Simulation summary

Mg3IrIn3Ge2 (P-62m) by r²SCAN → electrons per atom (filled shells, Ir 5d) 8.3, band centre from the Fermi level (filled shells, Ir 5d) -2.40 eV, electrons per atom (filled shells, In 5s) 1.2, band centre from the Fermi level (filled shells, In 5s) -5.97 eV, electrons per atom (filled shells, In 5p) 2.3, band centre from the Fermi level (filled shells, In 5p) -3.72 eV
Hf2Co5ZnB2 (P4/mbm) by r²SCAN → electrons per atom (filled shells, Hf 5d) 3.2, band centre from the Fermi level (filled shells, Hf 5d) -3.33 eV, electrons per atom (filled shells, Co 3d) 7.9, band centre from the Fermi level (filled shells, Co 3d) -2.35 eV, electrons per atom (filled shells, Zn 3d) 9.9, band centre from the Fermi level (filled shells, Zn 3d) -7.21 eV
C₆H₂₂CuN₄O₈ (#2) by r²SCAN+rVV10 → electrons per atom (filled shells, N 2p) 4.1, band centre from the valence band top (filled shells, N 2p) -6.17 eV, electrons per atom (filled shells, H 1s) 0.5, band centre from the valence band top (filled shells, H 1s) -7.12 eV, electrons per atom (filled shells, Cu 3d) 9.3, band centre from the valence band top (filled shells, Cu 3d) -2.20 eV
LiTlBaBr₄ (#11) by r²SCAN+rVV10 → electrons per atom (filled shells, Tl 6s) 2.0, band centre from the valence band top (filled shells, Tl 6s) -3.17 eV, electrons per atom (filled shells, Tl 6p) 0.8, electrons per atom (filled shells, Ba 5p) 6.0, band centre from the valence band top (filled shells, Ba 5p) -11.40 eV, electrons per atom (filled shells, Br 4p) 5.7
CuFe₂Rh₃S₈ (#160) by r²SCAN → electrons per atom (filled shells, S 3p) 4.6, band centre from the valence band top (filled shells, S 3p) -3.97 eV
Sr2YAgSe4 (P2/m) by r²SCAN+rVV10 → electrons per atom (filled shells, Ag 4d) 9.9, band centre from the valence band top (filled shells, Ag 4d) -2.91 eV, electrons per atom (filled shells, Y 4d) 1.7, electrons per atom (filled shells, Se 4p) 5.1, band centre from the valence band top (filled shells, Se 4p) -2.43 eV
cubic strontium tin oxide (#221) by r²SCAN → electrons per atom (filled shells, Sn 5s) 0.6, band centre from the valence band top (filled shells, Sn 5s) -6.87 eV, electrons per atom (filled shells, Sn 5p) 0.9, band centre from the valence band top (filled shells, Sn 5p) -3.96 eV, electrons per atom (filled shells, O 2p) 5.2, band centre from the valence band top (filled shells, O 2p) -1.90 eV
YAgHgCd (#216) by r²SCAN → electrons per atom (filled shells, Cd 4d) 10, band centre from the Fermi level (filled shells, Cd 4d) -9.09 eV
Co₃Ru (#139) by r²SCAN → electrons per atom (filled shells, Co 3d) 7.7, band centre from the Fermi level (filled shells, Co 3d) -2.85 eV, electrons per atom (filled shells, Ru 4d) 7.5, band centre from the Fermi level (filled shells, Ru 4d) -2.90 eV
Ag₂In₄Sn (#8) by r²SCAN → electrons per atom (filled shells, Ag 4d) 9.8, band centre from the Fermi level (filled shells, Ag 4d) -5.23 eV, electrons per atom (filled shells, In 5s) 1.3, band centre from the Fermi level (filled shells, In 5s) -4.98 eV, electrons per atom (filled shells, In 5p) 1.9, band centre from the Fermi level (filled shells, In 5p) -3.23 eV
Nb3Au (Cmmm) by r²SCAN → electrons per atom (filled shells, Nb 4d) 4.3, band centre from the Fermi level (filled shells, Nb 4d) -1.79 eV, electrons per atom (filled shells, Au 5d) 9.6, band centre from the Fermi level (filled shells, Au 5d) -5.19 eV
Mn₃Pd₅ (#65) by r²SCAN → electrons per atom (filled shells, Mn 3d) 5.4, band centre from the Fermi level (filled shells, Mn 3d) -3.13 eV, electrons per atom (filled shells, Pd 4d) 9.4, band centre from the Fermi level (filled shells, Pd 4d) -2.80 eV
Rb₃Ce₂ThS₆ (#12) by r²SCAN+rVV10 → electrons per atom (filled shells, Th 5f) 0.6, band centre from the Fermi level (filled shells, Th 5f) -3.70 eV, electrons per atom (filled shells, S 3p) 4.8, band centre from the Fermi level (filled shells, S 3p) -4.18 eV
Mn₃Te₂Se₂ (#12) by r²SCAN → electrons per atom (filled shells, Se 4p) 4.8, band centre from the Fermi level (filled shells, Se 4p) -3.16 eV
Ba₆Ag₂Al (#71) by r²SCAN → electrons per atom (filled shells, Ba 5p) 6.0, band centre from the Fermi level (filled shells, Ba 5p) -14.51 eV, electrons per atom (filled shells, Ag 4d) 9.9, band centre from the Fermi level (filled shells, Ag 4d) -4.97 eV, electrons per atom (filled shells, Al 3p) 3.3, band centre from the Fermi level (filled shells, Al 3p) -0.76 eV
FrGaSeS (#2) by r²SCAN+rVV10 → electrons per atom (filled shells, Ga 4s) 1.0, band centre from the valence band top (filled shells, Ga 4s) -6.74 eV, electrons per atom (filled shells, Ga 4p) 1.7, electrons per atom (filled shells, Se 4p) 4.7, band centre from the valence band top (filled shells, Se 4p) -1.37 eV, electrons per atom (filled shells, S 3p) 4.8
Mg₂Rh₅GeSi₂ (#127) by r²SCAN → electrons per atom (filled shells, Si 3p) 2.8, band centre from the Fermi level (filled shells, Si 3p) -4.85 eV
Mg2InGa4 (P1) by r²SCAN → electrons per atom (filled shells, In 5s) 1.2, band centre from the Fermi level (filled shells, In 5s) -5.12 eV, electrons per atom (filled shells, In 5p) 2.1, band centre from the Fermi level (filled shells, In 5p) -3.41 eV, electrons per atom (filled shells, Ga 4s) 1.2, band centre from the Fermi level (filled shells, Ga 4s) -6.20 eV
LiCrSnCl₆ (#163) by r²SCAN+U → electrons per atom (filled shells, Cr 3d) 4.4, band centre from the valence band top (filled shells, Cr 3d) -2.94 eV, electrons per atom (filled shells, Sn 5s) 1.9, band centre from the valence band top (filled shells, Sn 5s) -4.74 eV, electrons per atom (filled shells, Sn 5p) 1.2, electrons per atom (filled shells, Cl 3p) 5.5
VP₂O₇ (#43) by r²SCAN+U → electrons per atom (filled shells, V 3d) 3.0, band centre from the valence band top (filled shells, V 3d) -3.19 eV, electrons per atom (filled shells, P 3p) 1.0, band centre from the valence band top (filled shells, P 3p) -7.22 eV, electrons per atom (filled shells, O 2p) 4.8, band centre from the valence band top (filled shells, O 2p) -4.46 eV
ZnCrP2O7 (P-1) by r²SCAN+U → electrons per atom (filled shells, O 2p) 4.9, band centre from the valence band top (filled shells, O 2p) -5.44 eV
Li₂SrSnS₄ (#121) by r²SCAN → electrons per atom (filled shells, Sn 5s) 1.1, band centre from the valence band top (filled shells, Sn 5s) -7.98 eV, electrons per atom (filled shells, Sn 5p) 2.0, electrons per atom (filled shells, S 3p) 5.0, band centre from the valence band top (filled shells, S 3p) -1.69 eV
Y₅SnGe₂ (#140) by r²SCAN → electrons per atom (filled shells, Ge 4s) 1.4, band centre from the Fermi level (filled shells, Ge 4s) -8.51 eV, electrons per atom (filled shells, Ge 4p) 3.2, band centre from the Fermi level (filled shells, Ge 4p) -2.29 eV
C₁₄H₁₂B₂F₈N₂O₂ (#14) by r²SCAN+rVV10 → electrons per atom (filled shells, O 2p) 4.5, band centre from the valence band top (filled shells, O 2p) -2.79 eV, electrons per atom (filled shells, N 2p) 3.0, band centre from the valence band top (filled shells, N 2p) -5.99 eV, electrons per atom (filled shells, F 2p) 5.6, band centre from the valence band top (filled shells, F 2p) -2.89 eV
Sc2ZrTiO (P4/mmm) by r²SCAN → electrons per atom (filled shells, Sc 3d) 1.8, band centre from the Fermi level (filled shells, Sc 3d) -1.48 eV, electrons per atom (filled shells, Zr 4d) 3.2, band centre from the Fermi level (filled shells, Zr 4d) -1.20 eV, electrons per atom (filled shells, Ti 3d) 2.8, band centre from the Fermi level (filled shells, Ti 3d) -0.83 eV
ZrTa₃Nb₄ (#123) by r²SCAN → electrons per atom (filled shells, Zr 4d) 3.1, band centre from the Fermi level (filled shells, Zr 4d) -1.57 eV, electrons per atom (filled shells, Ta 5d) 3.9, band centre from the Fermi level (filled shells, Ta 5d) -1.61 eV, electrons per atom (filled shells, Nb 4d) 4.3, band centre from the Fermi level (filled shells, Nb 4d) -1.63 eV
Hf2ZrCoCu2Al3 (Amm2) by r²SCAN → electrons per atom (filled shells, Hf 5d) 3.1, band centre from the Fermi level (filled shells, Hf 5d) -2.05 eV, electrons per atom (filled shells, Zr 4d) 3.1, band centre from the Fermi level (filled shells, Zr 4d) -1.88 eV, electrons per atom (filled shells, Co 3d) 8.0, band centre from the Fermi level (filled shells, Co 3d) -1.62 eV
BaZr₂Se₄ (#63) by r²SCAN+rVV10 → electrons per atom (filled shells, Ba 5p) 6.0, band centre from the Fermi level (filled shells, Ba 5p) -14.05 eV, electrons per atom (filled shells, Zr 4d) 2.9, electrons per atom (filled shells, Se 4p) 4.8, band centre from the Fermi level (filled shells, Se 4p) -4.14 eV
Ta₁₄WSn (#65) by r²SCAN → electrons per atom (filled shells, Ta 5d) 4.0, band centre from the Fermi level (filled shells, Ta 5d) -1.82 eV, electrons per atom (filled shells, W 5d) 5.0, band centre from the Fermi level (filled shells, W 5d) -2.01 eV, electrons per atom (filled shells, Sn 5s) 1.2, band centre from the Fermi level (filled shells, Sn 5s) -8.82 eV
Cs₃HClF (#11) by r²SCAN+rVV10 → electrons per atom (filled shells, F 2p) 5.8, band centre from the valence band top (filled shells, F 2p) -2.96 eV
Ba₉Sc₂Si₆O₂₄ (#148) by r²SCAN → electrons per atom (filled shells, Ba 5p) 5.9, band centre from the valence band top (filled shells, Ba 5p) -10.42 eV, electrons per atom (filled shells, Sc 3d) 1.2, band centre from the valence band top (filled shells, Sc 3d) -3.18 eV, electrons per atom (filled shells, Si 3p) 0.9, band centre from the valence band top (filled shells, Si 3p) -3.43 eV
Zr₂FePd₉ (#123) by r²SCAN → electrons per atom (filled shells, Zr 4d) 2.8, band centre from the Fermi level (filled shells, Zr 4d) -3.23 eV, electrons per atom (filled shells, Fe 3d) 6.3, band centre from the Fermi level (filled shells, Fe 3d) -4.23 eV, electrons per atom (filled shells, Pd 4d) 9.3, band centre from the Fermi level (filled shells, Pd 4d) -3.12 eV